Computed values

Crystal & Space group & Theory & Formation energy [eV/atom] & experiment \\
\hline
Sc$_{4}$O & No. 64 & MACE-MPA-0 (machine-learned potential) & -1.23 & - \\
GeBi$_{2}$Te$_{4}$ & No. 119 & SevenNet-l3i5 (machine-learned potential) & -0.09 & GeBi2Te4 (R-3m): formation enthalpy = -114 kJ/mol \\
V$_{2}$Co$_{3}$Cu & No. 38 & SOGGA11 & -0.06 & - \\
PbHgSe2 & P-3m1 & RPA@r²SCAN & -0.31 & - \\
ZrTeClI & No. 160 & r²SCAN+rVV10+SOC & -1.10 & - \\
CoNiCuAl$_{2}$ & No. 156 & DFT (r2SCAN) & -0.23 & - \\
Cs$_{2}$NiBr$_{5}$ & No. 123 & hybrid DFT (HSE06) & -1.32 & - \\
Zr6PtSe2 & P-62m & SevenNet-l3i5 (machine-learned potential) & -0.86 & - \\